DFT results

Zr3CN2 (space group P-3m1) by SevenNet-0 (machine-learned potential) -> K0 237 GPa
ordered Si0.5Sn0.5 (space group Pmma), -2.4% biaxial strain in the (001) plane, other dimensions held by PET-MAD-S 1.6 (machine-learned potential) -> lowest q = 0 optical phonon frequency ν_opt (minus sign if imaginary) 72.19 1/cm
ordered Hf0.25Zr0.25Ti0.5O2 (space group Cm), +1.12% shear strain between [010] and [100] by r²SCAN (remark: doubtful) -> CBM effective mass 2.36 m_0
Li4PCl (space group R-3m), -4.5% biaxial strain in the (0001) plane, other dimensions held by GGA-PBEsol (remark: without LO-TO splitting) -> highest optical phonon frequency at Γ 535 1/cm
MgCl2 (space group Pmma) by PET-OMat-S+D3(BJ) (machine-learned potential) -> ΔE relative to R-3m 142.8 meV atom⁻¹
FePtPdNi (space group Cmmm) by EAM (force field) -> lowest q = 0 optical phonon frequency ν_opt (minus sign if imaginary) 58.30 1/cm
ordered Hf0.5Zr0.5O2 (space group P2_1/m), -0.5% biaxial strain in the (010) plane by GGA-PBE (remark: doubtful: the differences between the cells may be largely numerical noise or rounding) -> CBM effective mass 0.88 m_0
Ag2CuIn (space group P3m1), at 2.5 GPa by PET-OMAD-S (machine-learned potential) -> volume per atom 16.5 Å3/atom
GaAlN2 (space group R3m) by DFT-LDA -> formation enthalpy -1.18 eV atom⁻¹
L12 Fe3Ga, +3% uniaxial strain along [001], other dimensions held by WC -> D(E) averaged from about 0.2 eV below to about 0.2 eV above EF 0.503 states/eV per atom, average vF 2.625 10⁵ m/s, spin polarization near the Fermi level -20.16 %, highest spin moment of any atom 2.375 μB; vs experiment: unstrained Fe3Ga (Fm-3m): ordered moment 2.18 μB (for Fe, 298 K, site D)
ordered Sr0.5Ca0.5ZrO3 (space group Cmmm) by r²SCAN+D3(BJ)-ATM -> formation enthalpy -3.58 eV atom⁻¹
Mg2SnS4 (space group Pnma), +1.2% uniaxial strain along [010] by GGA-PBE -> hole effective mass mh* harmonically averaged over directions 0.749 m_0, E_strained − E_unstrained 0.592 meV atom⁻¹, axial stress under uniaxial loading (tensile positive) 0.738 GPa